Calculated properties

When ScAl2BiO6 (space group R3, no. 146) is calculated with DFT-PBE, the energy of mixing from Sc3BiO6 and Al3BiO6 in the R3 structure is -27.23 meV/atom.